| formula | space group | case | theory | remark | result |
|---|---|---|---|---|---|
| Mg3ScPt12 | P4/mmm | - | r²SCAN+SOC | - | density of states within about 0.4 eV of the Fermi energy 0.736 states/eV per atom |
| K2HfTaO6 | Fm-3m | Cs substituting for K, 1 in 8 | HISS | - | density of states within about 0.4 eV of the Fermi energy 0.428 states/eV per atom |
| CrRhAs | P31m | substitutional vanadium on the Cr site, 1 in 9 | DFT-r2SCAN | not the ground state | density of states within about 0.4 eV of the Fermi energy 0.538 states/eV per atom; spin polarisation near the Fermi level 37.03 %; net magnetic moment of the simulation cell (spin only) 33.1 Bohr magnetons; maximum site-projected spin moment 3.635 Bohr magnetons |
| SrCa₂YPt | P4/mmm | Yᵢ⁰, 30-atom cell | DFT-r2SCAN | doubtful: the cell, or its vacuum, may be too small for this result | density of states within about 0.4 eV of the Fermi energy 0.972 states/eV per atom |
| ZrPd₅Ag₂ | I4/mmm | Hᵢ⁰, 32-atom cell | r²SCAN+D3(BJ) | - | density of states within about 0.4 eV of the Fermi energy 0.325 states/eV per atom |
| Mo₂Ir₃Co₃ | P6̄m2 | Re_Mo (site 1 of 2), 1 in 6 | DFT-PBEsol | - | density of states within about 0.4 eV of the Fermi energy 0.830 states/eV per atom; spin polarisation near the Fermi level 3.86 %; net magnetic moment of the simulation cell (spin only) 4.556 Bohr magnetons; maximum site-projected spin moment 0.597 Bohr magnetons |
| Ru₂Ir₃Zn | P4/mmm | - | mBEEF | - | density of states within about 0.4 eV of the Fermi energy 0.731 states/eV per atom |
| tungsten digermanide | I4/mmm | Ni_Ge, 25% Ni | optB86b-vdW | - | density of states within about 0.4 eV of the Fermi energy 0.860 states/eV per atom |
| TiW₇ | P4̄m2 | Zr_Ti, 1 in 4 | DFT-r2SCAN | - | density of states within about 0.4 eV of the Fermi energy 0.617 states/eV per atom |
| Hf₂NbS₃Te₃ | P3m1 | Bi_Nb, 1 in 4 | HSE06+D3(BJ) | - | density of states within about 0.4 eV of the Fermi energy 0.235 states/eV per atom |
| Ba5LaO6 | C2/m | - | DFT-HSE06 | - | density of states within about 0.4 eV of the Fermi energy 0.175 states/eV per atom |
| PdTeSe | P21/m | - | DFT-HSE06 | - | density of states within about 0.4 eV of the Fermi energy 0.361 states/eV per atom |
| Ta₂Fe₃Sn | P6₃/mmc | - | DFT-r2SCAN | - | density of states within about 0.4 eV of the Fermi energy 0.769 states/eV per atom; spin polarisation near the Fermi level 41.83 %; maximum site-projected spin moment 2.383 Bohr magnetons |
| NbSnS2Se2 | P-1 | - | HSE06+D3(BJ) | - | density of states within about 0.4 eV of the Fermi energy 0.289 states/eV per atom |
| Ti₆MoFe | I4/mmm | - | DFT-r2SCAN | - | density of states within about 0.4 eV of the Fermi energy 1.295 states/eV per atom |
| TaIrSi | Pnma | Hf_Ta, 12.5% Hf | DFT-r2SCAN | - | density of states within about 0.4 eV of the Fermi energy 0.313 states/eV per atom |
| SrZn2GeSi | I4mm | neutral Sr vacancy, 25-atom cell | DFT-r2SCAN | - | density of states within about 0.4 eV of the Fermi energy 0.200 states/eV per atom |
| Mg₇Sb | P6̄m2 | In_Mg (site 2 of 3), 1 in 42 | DFT-r2SCAN | - | density of states within about 0.4 eV of the Fermi energy 0.347 states/eV per atom |
| tungsten | Pm3̄n | Ti_W (14-fold site), 12.5% Ti | DFT-HSE06 | - | density of states within about 0.4 eV of the Fermi energy 0.541 states/eV per atom |
| Pd₃Bi₂S₂ | I2₁3 | - | DFT-HSE06 | - | density of states within about 0.4 eV of the Fermi energy 0.201 states/eV per atom |
| HfZrCN | P4mm | Sn_Zr (next to 2 C and 4 N), 1 in 12 | DFT-PBEsol | - | density of states within about 0.4 eV of the Fermi energy 0.236 states/eV per atom |
| YbZn₁₁ | I4₁/amd | - | OFR2 | - | density of states within about 0.4 eV of the Fermi energy 0.189 states/eV per atom |
| Pt2Se3Te | P1 | - | HSE06+D3(BJ) | - | density of states within about 0.4 eV of the Fermi energy 0.200 states/eV per atom |
| RuN2 | Pnnm | C substituting for N, 6.25% C | DFT (LDA) | - | density of states within about 0.4 eV of the Fermi energy 0.511 states/eV per atom |
| Ti₅RhPd₄ | P4/mmm | Hf_Ti (site 3 of 3), 1 in 20 | DFT-r2SCAN | - | density of states within about 0.4 eV of the Fermi energy 1.141 states/eV per atom |
| A15 Cr₃Rh | - | Hf_Rh, 25% Hf | vdW-DF3-opt1 | - | density of states within about 0.4 eV of the Fermi energy 1.231 states/eV per atom |
| HfNb₂TiO₈ | Pm | V_O⁰ (site 1 of 8), 24-atom cell | DFT-PBEsol | doubtful: the average over energy may be far from the value at the Fermi level itself, and can even change the other way | density of states within about 0.4 eV of the Fermi energy 0.365 states/eV per atom |
| Cu3In7 | Im-3m | neutral Cu-on-In antisite (4-fold site), 40-atom cell | DFT-r2SCAN | - | density of states within about 0.4 eV of the Fermi energy 0.361 states/eV per atom |
| Ti₂GaC MAX phase | - | Cu_Ga, 25% Cu | WC | - | density of states within about 0.4 eV of the Fermi energy 0.518 states/eV per atom |
| MgRh₃B | Amm2 | Mg_Rh⁰ (14-fold site), 30-atom cell | HSE03 | - | density of states within about 0.4 eV of the Fermi energy 0.488 states/eV per atom |
| ScFe₅Ga₇ | Imm2 | Fe_Ga⁰ (next to 4 Fe, 9 Ga and 1 Sc), 26-atom cell | DFT-HSE06 | - | density of states within about 0.4 eV of the Fermi energy 0.289 states/eV per atom; spin polarisation near the Fermi level -19.20 %; net magnetic moment of the simulation cell (spin only) 29.31 Bohr magnetons; maximum site-projected spin moment 3.272 Bohr magnetons |
| Ta₃NbMoS₁₀ | Cm | P_S (site 7 of 10), 1 in 30 | MVS | doubtful: the average over energy may be far from the value at the Fermi level itself, and can even change the other way | density of states within about 0.4 eV of the Fermi energy 0.501 states/eV per atom |